RuRhPtAl3 (space group Amm2), (010) surface, 8.3 Å film; HSEsol (remark: doubtful: it includes the strain energy of another functional's geometry); E_surf: 2.43 J m-2
Pd6Al5 (space group Immm), (001) surface, 12.9 Å film; PET-OMat-S (machine-learned potential); E_surf: 1.19 J m-2
Zr6AuAg (space group I4/mmm, #139), (100)-oriented surface, 6.7 Å film; GGA-PBEsol; E_surf: 1.80 J m-2
ScHf2N3 (space group P-3m1, #164), (10-10)-oriented surface, 11.0 Å film; SOGGA (remark: doubtful: it includes the strain energy of another functional's geometry); E_surf: 3.42 J m-2
Ti4CO5 (space group C2/m, #12), (100)-oriented surface, 12.2 Å film; OFR2 (remark: doubtful: it includes the strain energy of another functional's geometry); E_surf: 0.80 J m-2
Co2Cu2Al (space group I4/mmm, #139), (001)-oriented surface, 14.2 Å film; BEEF-vdW (remark: doubtful: it includes the strain energy of another functional's geometry); E_surf: 1.46 J m-2
BaIr2As2 (space group I4/mmm, #139), (100)-oriented surface, 6.1 Å film; MS-PBEl (remark: doubtful: it includes the strain energy of another functional's geometry); E_surf: 1.02 J m-2
NaAgN2O4 (space group Fdd2, #43), (100)-oriented surface, 9.6 Å film; BLYP (remark: doubtful: it includes the strain energy of another functional's geometry); E_surf: 0.10 J m-2
ZrNiCuAl (space group P-6m2), (11-20) surface, 8.3 Å film; MACE-MPA-0 (machine-learned potential); E_surf: 1.76 J m-2
RaBe2P2 (space group I4/mmm, #139), (100)-oriented surface, 5.6 Å film; r²SCAN+D3(BJ)-ATM; E_surf: 1.08 J m-2
Ti3Mo2Pt (space group P4/mmm), (110) surface, 6.7 Å film; HSE (remark: doubtful: it includes the strain energy of another functional's geometry); E_surf: 2.35 J m-2
La5Cu4Zn (space group P4/mmm, #123), (101)-oriented surface, 7.1 Å film; GGA-PBEsol; E_surf: 1.07 J m-2
Sc3Pt2Al (space group Immm, #71), (100)-oriented surface, 7.1 Å film; GGA-PBEsol; E_surf: 1.52 J m-2
IrRh2Pt (space group R-3m, #166), (11-20)-oriented surface, 8.1 Å film; r²SCAN+SOC (remark: doubtful: it includes the strain energy of another functional's geometry); E_surf: 2.61 J m-2
NbIrCuAl (space group F-43m, #216), (110)-oriented surface, 8.7 Å film; LDA (remark: doubtful: it includes the strain energy of another functional's geometry); E_surf: 2.45 J m-2
V4Mo4Cr (space group I4/mmm, #139), (110)-oriented surface, 12.8 Å film; HSE (remark: doubtful: it includes the strain energy of another functional's geometry); E_surf: 2.89 J m-2
Ag2Cu7 (space group I4/mmm, #139), (001)-oriented surface, 15.2 Å film; r²SCAN; E_surf: 0.98 J m-2
YZnRhGe2 (space group I-4m2, #119), (100)-oriented surface, 4.0 Å film; HSE (remark: doubtful: it includes the strain energy of another functional's geometry); E_surf: 1.30 J m-2
ZrIr2In (space group I4/mmm), (100) surface, 6.4 Å film; PET-MAD-S 1.6 (machine-learned potential); E_surf: 1.96 J m-2
Cs2PdS2 (space group Immm, #71), (010)-oriented surface, 18.4 Å film; r²SCAN+SOC; E_surf: 0.50 J m-2
ZrOsAs (space group P-62m, #189), (10-10)-oriented surface, 5.7 Å film; GGA-PBEsol; E_surf: 2.28 J m-2
TiNbMo4Ru2 (space group R-3m, #166), (10-10)-oriented surface, 3.8 Å film; PET-OMAD-S (machine-learned potential); E_surf: 2.68 J m-2
Co5CuGa4 (space group P4/mmm), (101) surface, 11.1 Å film; r²SCAN+rVV10 (remark: doubtful: it includes the strain energy of another functional's geometry); E_surf: 2.27 J m-2
Fr2BiF6 (space group P-3m1, #164), (10-10)-oriented surface, 11.4 Å film; GGA-PBEsol; E_surf: 0.13 J m-2